Calculated properties

- amorphous InGaZnO4 (cooled at 270 K/ps), O atom (bonded to 1 In, 1 Ga and 2 Zn at 1.88 to 2.45 Å), defect-free, quenched sample 1: LAK on r²SCAN geometries (remark: such values missed their lab check; a learned potential made the glass) NQCC C_Q for ¹⁷O 5.35 MHz